Simulation summary

When a two-dimensional (2D) nanosheet of MoSeTe [P6_3mc] (1 ML) is calculated with HSEsol (remark: doubtful), the electron affinity (EA) is 4.10 eV.
When Ga2NP [R3m] is calculated with MS2, the electronic density of states near the Fermi level (within about 0.2 eV) is 0.062 states/eV per atom.
We ran PBEsol on the (100) β-gallia surface [C2/m] (film 6.0 angstroms in thickness) and found that its γ_surf is 0.55 J m-2.
We ran HSE06@PBE on the (11-20) surface of AlBN2 [R3m] (5.7 Å film) and found that its calculated minimum direct energy gap is 4.100 eV.
We ran r2SCAN on Cu2ZnGeTe4 [I-4] and found that its lattice constant a is 6.029 Å and its c-axis lattice parameter is 11.97 Å.
When Sr2ZrRuO6 [I4/m] is calculated with revTPSS, the electronic density of states near the Fermi level (within about 0.4 eV) is 0.257 states/eV per atom, the near-E_F spin polarization is -79.78 % and the largest single-site spin moment (m_max) is 1.427 Bohr magnetons.
We ran PET-OMAD-S (machine-learned potential) on Ta2AsP [Imm2] and found that its shear modulus (VRH average) is 99.82 GPa and its E_Hill is 255.1 GPa.
When the (110) CrTi3ZrN5 surface [I4mm] (film 6.4 angstroms in thickness) is calculated with r2SCAN, the electronic density of states near the Fermi level (within about 0.2 eV) is 0.327 states/eV per atom, the near-E_F spin polarization is -8.44 % and the largest single-site spin moment (m_max) is 2.551 Bohr magnetons.